First-principles data

BiGaSe2Te (R3m) by PET-OMAD-S+D3(BJ) (machine-learned potential) → formation energy per atom -0.31 eV/atom
MgZnO2 (P4/nmm) by GGA-PBE → formation energy per atom -1.84 eV/atom
InGa3Sb2N6 (P3m1) by GGA-PBE (remark: doubtful: it includes the strain energy of another functional's geometry) → formation energy per atom 0.18 eV/atom
La2TiCoO6 (Fm-3m) by r²SCAN (remark: doubtful: it includes the strain energy of another functional's geometry) → formation energy per atom -3.11 eV/atom